Computed values

Q: What does r²SCAN with HSE06 band edges give for niobium incorporated on the zirconium sublattice in reidite (zirconium silicate) (space group I41/a)?
A: The number of unpaired spins in charge state -1 is 2.

Q: What does r²SCAN+rVV10 with HSE06 band edges give for a beryllium interstitial in monoclinic MgBe2Te3 (space group Cc)?
A: The number of unpaired spins in charge state +2 is 0.00, the number of unpaired spins in charge state +1 is 1, the number of unpaired spins in charge state 0 is 0.00, the number of unpaired spins in charge state -1 is 1 and the number of unpaired spins in charge state -2 is 0.00.

Task: estimate the r²SCAN with HSE06 band edges result for an oxygen vacancy in orthorhombic magnesium selenate (space group Pnma) (on the 4c site with fractional coordinates (0.12, 0.25, 0.79)) (remark: further charges may be stable).
Answer: number of unpaired spins in charge state +2 0.00, number of unpaired spins in charge state +1 1 and number of unpaired spins in charge state 0 0.00

Task: estimate the r²SCAN with HSE06 band edges result for calcium on the tellurium site in double perovskite Ba2CaTeO6.
Answer: number of unpaired spins in charge state 0 2

Q: What does r²SCAN with HSE06 band edges give for an oxygen interstitial in hexagonal Mg2Ti3O8 (space group P63mc) (remark: further charges may be stable)?
A: The number of unpaired spins in charge state +4 is 2.

Q: What does r²SCAN with HSE06 band edges give for lithium on the titanium site in monoclinic lithium hexatitanate (space group C2/m) (Wyckoff 4i, at 0.23 0 0.77 in direct coordinates)?
A: The number of unpaired spins in charge state +2 is 1.

Q: What does r²SCAN with HSE06 band edges give for B vacancy in Ca3BN3 (space group P4/mmm)?
A: The number of unpaired spins in charge state +1 is 2.

Task: estimate the r²SCAN with HSE06 band edges result for an yttrium vacancy in spinel Y2MgS4 (remark: further charges may be stable).
Answer: number of unpaired spins in charge state +3 0.00 and number of unpaired spins in charge state +1 0.00

Q: What does r²SCAN+rVV10 with HSE06 band edges give for tantalum incorporated on the hafnium sublattice in CdI2-type hafnium disulfide?
A: The number of unpaired spins in charge state -1 is 2.

Q: What does r²SCAN with HSE06 band edges give for an oxygen interstitial in triclinic silver dimolybdate (space group P-1)?
A: The number of unpaired spins in charge state +2 is 2.

Task: estimate the r²SCAN with HSE06 band edges result for niobium incorporated on the hafnium sublattice in orthorhombic MgHf2O5 (space group Cmcm).
Answer: number of unpaired spins in charge state -3 0.00

Q: What does r²SCAN with HSE06 band edges give for nitrogen incorporated on the oxygen sublattice in rhombohedral LAO (remark: further charges may be stable)?
A: The number of unpaired spins in charge state +2 is 1.